Formula & Symmetry & Case & Functional & Remark & Result \\
\hline
silicon-I & - & iron-gold pair (Fe$_{\mathrm{i}}$–Au$_{\mathrm{Si}}$), charge 0, spin 3/2, about Cs symmetry, nucleus: Si with 4 Si at 2.34 to 2.40 Å and 1 Fe at 2.61 Å, 2.61 Å from the atom with the most spin & HSE06 & - & net spin on the atom (in its Voronoi cell) 0.027 electrons; net s spin on the atom (in its PAW sphere) 0.003 electrons; net p spin on the atom (in its PAW sphere) 0.014 electrons; net d spin on the atom (in its PAW sphere) -0.001 electrons \\
alpha-alumina & - & vacancy-yttrium pair (V$_{\mathrm{O}}$–Y$_{\mathrm{Al}}$), charge +1, spin 1/2, about C1 symmetry, nucleus: O with 4 Al at 1.88 to 2.09 Å, 1.94 Å from the atom with the most spin & PBEsol on HSE06 geometries & - & isotropic ¹⁷O hyperfine coupling a -17.1 MHz; axial ¹⁷O hyperfine coupling b (A∥ = a + 2b) -3.80 MHz; quadrupole coupling eQVzz/h of ¹⁷O 1.04 MHz; net spin on the atom (in its Voronoi cell) 0.030 electrons \\
a-Ti$_{36}$Si$_{54}$O$_{10}$ & - & liquid-quenched, without atomic vibrations & PBEsol + Kubo-Greenwood & the same calculation in r2SCAN missed its lab check on glasses; glasses richer in Si come out far too low; not fully relaxed; a learned potential made the glass & residual resistivity 188 μΩ cm \\
amorphous ternary oxide containing gallium and zinc in a mole ratio of 2 to 1 & - & O atom (bonded to 2 Ga and 1 Zn; 2.60 Å from the defect) at interstitial H (charge -1; as a hydroxyl; nearest metals Ga at 2.4 Å, Ga at 2.5 Å, Ga at 2.6 Å, Ga at 2.8 Å and Zn at 3.0 Å) & HSE06 on r2SCAN geometries & such values missed their lab check; a learned potential made the glass; metals trap two of the electrons; includes a lasting rearrangement of the glass & quadrupole coupling C_Q of ¹⁷O 5.49 MHz \\
gaseous OsS2 & - & name: osmium disulfide & binary-encounter-Bethe (BEB) theory on G0W0 levels//ωB97X-D3(BJ) & not checked against measurements & peak total electron-impact ionization cross section 13.9 Å²; electron energy at the peak of the ionization cross section 62 eV \\
gas-phase proton-transfer reaction WO$_{2}$Cl$_{2}$ + PH$_{3}$ → WO$_{2}$(PH$_{2}$)Cl + HCl & - & - & transition-state theory with Eckart tunneling on PBE0-D3(BJ)//ωB97X-D3(BJ) & the same calculation in ωB97M-V missed its lab check on rates & log10 of the rate constant in cm³ molecule⁻¹ s⁻¹ (100 °C, high-pressure limit) -27.6; log10 of the rate constant in cm³ molecule⁻¹ s⁻¹ (200 °C, high-pressure limit) -24.6; log10 of the rate constant in cm³ molecule⁻¹ s⁻¹ (300 °C, high-pressure limit) -22.5; log10 of the rate constant in cm³ molecule⁻¹ s⁻¹ (400 °C, high-pressure limit) -21.1 \\
CO adsorbed on a hydroxylated MgO(111) surface with a bridging OH density of 13.1 nm⁻² & - & undissociated, 1.09 molecules/nm² & ωB97M-V//r2SCAN+rVV10 & not checked against measurements & adsorption energy (negative if bound) -0.12 eV \\
additional lanthanum atom in the amorphous HfSiO$_{4}$ matrix & - & +3 charge state, Fermi level at the middle of the gap, averaged over supercells using the most stable site in each & HSE06 on r2SCAN geometries & not checked against measurements; a learned potential made the glass; the glass settled further in some cells & solution energy (against a free La atom) -9.38 eV \\
amorphous ternary oxide containing indium and zinc in a mole ratio of 2 to 1 & - & O atom (neighbours Zn at 1.94 Å (which has 4 O), In at 2.05 Å (3 O), In at 2.14 Å (5 O); 4.84 Å from the defect) at an O vacancy holding one H (charge 0; as H on metal; the missing O was bonded to 2 In and 2 Zn; nearest metals Zn at 1.8 Å, Zn at 2.1 Å, In at 2.5 Å, In at 2.8 Å and In at 3.1 Å) & HSE06 on r2SCAN geometries & not checked against measurements; a learned potential made the glass; it may ionize in a larger cell; this form is never the stable one in HSE06 & isotropic ¹⁷O hyperfine coupling -68.0 MHz; principal ¹⁷O hyperfine value (smallest in size) -55.5 MHz; principal ¹⁷O hyperfine value (middle in size) -55.8 MHz; principal ¹⁷O hyperfine value (largest in size) -92.8 MHz \\
AlN in the flat-layer P6_3/mmc-type hexagonal structure (planarity imposed), with Ca on 8.33% and Ti on 8.33% of cation sites & - & lattice-matched in plane to wurtzite (0001), biaxially strained by -3%, one SQS supercell (Al$_{40}$Ca$_{4}$Ti$_{4}$N$_{48}$) & r2SCAN+rVV10 & - & mean Bader charge of Al 2.51 e; mean Bader charge of Ca 1.34 e; mean Bader charge of Ti 2.05 e; mean Bader charge of N -2.38 e \\
amorphous ternary oxide containing gallium and zinc in a mole ratio of 5 to 1 & - & 12 O atoms (those within 4 Å of the defect) at an O vacancy (charge 0; the missing O was bonded to 3 Ga; nearest metals Ga at 1.5 Å, Ga at 1.6 Å, Ga at 2.8 Å, Ga at 3.1 Å and Ga at 3.7 Å) & r2SCAN & not checked against measurements; a learned potential made the glass & mean initial-state O 1s binding-energy shift (relative to the same atoms without the defect) 0.07 eV \\
gas-phase dissociative ionization e⁻ + W(CO)4(NCMe) → W(CO)3(NCMe)⁺ + CO + 2 e⁻ & - & NCMe: acetonitrile & B2GP-PLYP-D3(BJ)//ωB97X-D3(BJ) & not checked against measurements & thermochemical threshold energy at 0 K 8.97 eV \\
Pca2_1 HfO$_{2}$ (100) slab in vacuum (6 cation layers) & - & 1×2 surface supercell, polar axis c, bare, 1 Si on the Hf sublattice per 51 Å² cell, dopants in the middle layers & one-shot HSE06 on r2SCAN+rVV10 orbitals and geometries & not checked against measurements; includes the doped film's leaving its phase & solution energy (taking up α-cristobalite and giving off monoclinic HfO2) 0.173 eV per Si \\
a 4-layer stack of MoS2 in AbA CaC AbA BcB stacking & - & sites lettered from the bottom, anions in capitals & optB86b-vdW & not checked against measurements; this method probably binds layers somewhat too strongly & interlayer binding energy (per interface) 25.21 meV/Å² \\
titanium disilicide (TiSi$_{2}$) & Cmcm, orthorhombic & platinum-on-titanium substitution & optB86b-vdW on r2SCAN geometries & not checked against measurements & solution energy (against bulk Pt and bulk Ti) 2.62 eV \\
tetragonal (P42/nmc) ZrO2 with Sc on 6.25% of the cation sites and Mo on 3.12% of the cation sites & - & stress-free, one quasi-random Zr29Sc2MoO64 cell & HSE06 on r2SCAN+rVV10 geometries & the same calculation in r2SCAN+rVV10 missed its lab check & energy relative to the polar Pca21 phase 16.4 meV per formula unit \\
SiH$_{3}$-SiH$_{3}$ + HF reaction in water (Si–Si cleavage, cluster model of Si) & - & 2 additional explicit water molecules, 1 M etchant, associative mechanism & DLPNO-CCSD(T)/CBS//B3LYP-D4 plus ωB97M-V/SMD solvation & this method missed its lab check & Gibbs energy barrier at 25 °C (largest rise from the reactants or any minimum reached first) 131.4 kJ/mol; log10 of the Eyring rate per bond in s⁻¹ (25 °C, 1 mol/L of etchant) -10.2 \\
ZB indium phosphide & - & chlorine-on-phosphorus substitution, net charge +2 e & HSE06 (partly with r2SCAN force constants) + T-matrix & not checked against measurements; the defect's scattering is probably a little low; a charged defect's resonance can depend on the cell's size & lowest resonant phonon-scattering frequency (sharp or broad, from the scattering phase shifts) 1.7 THz \\
In-Ga-Zn oxide (amorphous, 10:1:1 metal atomic ratio) & - & O atom (bonded to 4 In; 2.68 Å from the defect) at an O vacancy with one H 3.1 Å away (charge -1; as H on metal; the missing O was bonded to 4 In; the metals nearest to the vacant site are In at 1.7 Å, In at 1.9 Å, In at 2.2 Å, In at 3.1 Å and In at 3.7 Å) & HSE06 on r2SCAN geometries & such values missed their lab check; a learned potential made the glass; it may ionize in a larger cell; metals trap two of the electrons, and in HSE06 such forms are almost never as stable as charge +1 & quadrupole coupling C_Q of ¹⁷O 1.54 MHz \\
freestanding Hf$_{0.5}$Zr$_{0.5}$O$_{2}$ membrane with (001) faces and 2 cation layers, derived from the tetragonal P42/nmc polymorph & - & indices based on a 3.6 × 3.6 × 5.2 Å unit cell, layered Hf/Zr ordering, 2 adsorbed H$_{2}$O per face, 26 Å² surface cell & one-shot HSE06 on r2SCAN+rVV10 orbitals and geometries & the same calculation in r2SCAN+rVV10 missed its lab check; it may have no barrier to the lower form; only metastable & surface energy (mean of both faces, relative to the crystal and free H2O at 0 K) 0.14 J/m2 \\
alpha-quartz germanium dioxide & - & hydrogen-nitrogen pair (H$_{\mathrm{i}}$–N$_{\mathrm{O}}$), charge 0, C1 symmetry, local vibrational mode: the highest of 3, mainly a stretch of N-H & r2SCAN & - & anharmonic fundamental wavenumber (along this mode alone) 3265 cm-1; anharmonic first-overtone wavenumber 6371 cm-1; anharmonic fundamental wavenumber (with D in place of H) 2415 cm-1; anharmonic H/D wavenumber ratio 1.352; anharmonic change of the wavenumber (from the harmonic one) -4.5 % \\
F at an interstitial site in amorphous In-Ga-Zn oxide (In:Ga:Zn = 1:2:1 at. ratio) & - & site where it relaxes to a fluoride ion in charge state -1, d(F–Zn) = 1.97, 2.10 Å, d(F–Ga) = 1.99 Å, E$_{F}$ = E$_{CBM}$, μ_F = ½E(F$_{2}$) & HSE06 (relaxed in HSE06) & a learned potential made the glass; not checked against measurements; one site in one model & formation energy (charge -1) -3.22 eV \\
the reaction Ta(CH3)Cl2* → TaCl2* + CH3* on N-terminated ε-TaN(10-11) & - & - & RPBE//rev-vdW-DF2 & - & activation barrier from the adsorbed reactant 0.99 eV \\
ZB gallium arsenide & - & oxygen-nitrogen pair (O$_{\mathrm{As}}$–N$_{\mathrm{As}}$), charge 0, spin 1/2, about Cs symmetry, nucleus: As with 4 Ga at 2.44 to 2.55 Å, 2.55 Å from the atom with the most spin, mean of 2 alike & HSE06 & this charge is never the stable one & quadrupole coupling eQVzz/h of ⁷⁵As 27.4 MHz; field-gradient asymmetry η 0.78; net spin on the atom (in its Voronoi cell) 0.074 electrons; net s spin on the atom (in its PAW sphere) 0.007 electrons; net p spin on the atom (in its PAW sphere) 0.032 electrons; net d spin on the atom (in its PAW sphere) 0.001 electrons \\
bare Mo(110) & - & N atom (bonded to 2 C and Si, and to Mo of the surface) of intact adsorbed SiH2(NMe2)2, coverage 0.89 per nm² & r2SCAN on r2SCAN+rVV10 geometries & - & Bader charge of N (ground state) -1.46 e; Bader charge of N (with the core hole, counting its charge) -1.31 e; adsorbate's gain of Bader electrons with the core hole (which overstates the charge transfer) 0.58 \\
rutile TiO2 & P42/mnm & Co on Ti's site & HSE06 & less sure for a partly filled d or f shell; the host's gap is unsure; this method missed its lab check & transition level above valence band (+1/0) 0.28 eV; transition level below conduction band (+1/0) 3.14 eV \\
clean Ir(111) & - & ordered monolayer of the thiol C11H24S (R-SH → RS* + ½ H2, R = undecyl), molecules packed at 4.49 per nm², 2 to a cell & rev-vdW-DF2 & - & number of gauche bonds in the tails 0 per cell; mean number of bonds to the surface 2.5 per molecule; mean bond length from the molecule's S to the surface's Ir 2.46 Å \\
gaseous AlH2(NH2) & - & name: amidodihydridoaluminium & binary-encounter-Bethe (BEB) theory on G0W0 levels//ωB97X-D3(BJ) & not checked against measurements & electron energy at the peak of the ionization cross section 64 eV \\
Ge-Si bond oxidation by H$_{2}$O$_{2}$ + H$_{3}$O⁺ (aqueous, GeH$_{2}$(SiH$_{3}$)-SiH$_{3}$ cluster as a model for SiGe) & - & +3 explicit H2O, [preassociated etchant] = 1 M, one-step oxidation & ωB97M-V/C-PCM//B3LYP-D4 & this method missed its lab check; the change with temperature is unreliable; ωB97M-V's barriers for Ge and SiGe are far above those from measured etch rates & log10 of the Eyring rate per bond in s⁻¹ (80 °C, 1 mol/L of preassociated etchant) -9.1 \\
gas-phase dissociative electron attachment e⁻ + Si(OMe)3(acac) → Si(OMe)3 + acac⁻ & - & acac: acetylacetonato & PBE0-D3(BJ)//ωB97X-D3(BJ) & not checked against measurements & thermochemical threshold energy at 0 K 1.53 eV \\
initially bare rutile SnO2(110), after adsorbing 1.6 HF per nm² & - & removal of one surface atom as H2O(g), 1.29 nm² cell & rev-vdW-DF2//r2SCAN+rVV10 & not checked against measurements; an upper bound; sensitive to the slab's thickness & removal energy (at the easiest site found, with any ligands taken from the surface) 3.80 eV \\
amorphous In-Zn oxide (In:Zn = 1:2) & - & O atom (bonded to 2 In and 2 Zn; 2.66 Å from the defect) at interstitial H (charge -1; as H on metal; nearest metals Zn at 1.8 Å, In at 2.0 Å, In at 2.1 Å, Zn at 2.9 Å and Zn at 2.9 Å) & HSE06 on r2SCAN geometries & such values missed their lab check; a learned potential made the glass; usually not the lowest form at this charge; includes a lasting rearrangement of the glass & quadrupole coupling C_Q of ¹⁷O 2.74 MHz \\